Simulation summary

compound & system & functional & remark & result \\
\hline
V_O–2H complex near the interface of a-Al$_{2}$O$_{3}$ on a-InGaZnO$_{4}$ & d$_{int}$ = 5.1 Å (in a-Al$_{2}$O$_{3}$, from interface #2) & TASK & one site in one model; the passivant doesn't stay bonded at the defect; includes a wider rearrangement of the stack; an unsure charge correction; the same calculation in HSE06 missed its lab check & E$_{t}$ − E$_{v}$ (+4/+2), a-InGaZnO$_{4}$ 1.81 eV \\
NH-decorated oxygen vacancy close to the a-SiO$_{2}$/a-InGaZnO$_{4}$ interface in model 2 & d$_{int}$ = 1.3 Å (in a-InGaZnO$_{4}$, from interface #2) & HISS & one site in one model; a metastable level in HSE06; includes a wider rearrangement of the stack; its depth differs with its charge; the same calculation in HSE06 missed its lab check & E$_{t}$ − E$_{v}$ (+2/+1), a-InGaZnO$_{4}$ 2.45 eV \\